First-principles data

When BaNiAl4 in Cmcm is calculated with DFT (r2SCAN), the states at the Fermi level per eV per atom of its element (Ba 5d) is 0.46, the states at the Fermi level per eV per atom of its element (Ni 3d) is 0.26 and the states at the Fermi level per eV per atom of its element (Al 3p) is 0.28.
We ran DFT (r2SCAN) on PdAu6Sn in Amm2 and found that its volume is 17.7 Å³/atom.